Calculated properties

wurtzite AlN (space group P63mc), Ca on Al's site next to Y on Al's site, charge +1, spin 1, about Cs symmetry, nucleus: N with 4 Al at 1.85 to 1.90 Å, 2.79 Å from the atom with the most spin, mean of 2 alike by PBEsol on HSE06 geometries → ¹⁴N Fermi contact hyperfine constant 1.19 MHz, nitrogen-14 anisotropic hyperfine parameter (A∥ − a)/2 2.02 MHz, net spin within the atom's Voronoi cell 0.076 electrons